Computed values

tetragonal Ca2MgAg3Ga4 [P-4m2] by r2SCAN meta-GGA => width of the energy range where the principal components of Re ε differ in sign 0.00 eV, mean imaginary part of the interband dielectric function from 800 to 2500 nm 32
orthorhombic Sc6Cu5Si [Cmmm] by r2SCAN meta-GGA => width of the energy range where the principal components of Re ε differ in sign 0.00 eV, mean imaginary part of the interband dielectric function from 800 to 2500 nm 25
trigonal YAu2ZnAl2 [P-3m1] by r2SCAN meta-GGA => width of the energy range where the principal components of Re ε differ in sign 0.00 eV, mean imaginary part of the interband dielectric function from 800 to 2500 nm 30
orthorhombic SrCaPd2Ga4 [Amm2] by r2SCAN meta-GGA => width of the energy range where the principal components of Re ε differ in sign 0.00 eV, mean imaginary part of the interband dielectric function from 800 to 2500 nm 34